First-principles data

Compound & Functional & Remark & Result \\
\hline
Ag(001)/baddeleyite-structured HfO2(−111) interface & r2SCAN+rVV10 & this method failed a lab check: a work of adhesion's change between two substrates & work of separation (WoS) 0.790 J m-2; adhesion work (no more than twice the surface energy of the metal) 0.792 J m-2; angle of contact 113 ° \\
cubic KF(100)/orthorhombic GeSe(001) & r2SCAN+rVV10 & - & work of interfacial separation 0.136 J m-2; shortest interatomic distance across the interface 3.01 angstrom; interfacial dipole -0.687 eV \\
F-43m GaSb(110) on Fm-3m NaBr(100) & r2SCAN+rVV10 & - & work of interfacial separation 0.216 J m-2; shortest interatomic distance across the interface 3.18 angstrom; interfacial dipole 0.397 eV \\
Cmcm TaB(010) on Fm-3m Cu(100), fit 3 & r2SCAN+rVV10 & - & work of interfacial separation 4.17 J m-2; shortest interatomic distance across the interface 2.38 angstrom \\